Calculations on the band of the rock of CH3 bonded to N (mixed with the rock of CH3 bonded to C; rock of CH2 bonded to C and N; the higher in wavenumber of 2 such; one mode per cell) at the reacting site after the step (O)2Hf(NEtMe)2* + H2O → (O)2Hf(NEtMe)(OH)* + HNEtMe (earlier: Hf(NEtMe)4 binds at O-H and loses NEtMe as HNEtMe, then the grafted group loses NEtMe as HNEtMe to another O-H) on amorphous SiO<sub>2</sub> with 4.1 OH/nm² (1.5 nm² cell) with PBEsol (remark: such values missed their lab check in r2SCAN+rVV10; one small patch, and a learned potential made the glass; the product may have lower forms) yield a harmonic wavenumber of 1189 cm-1.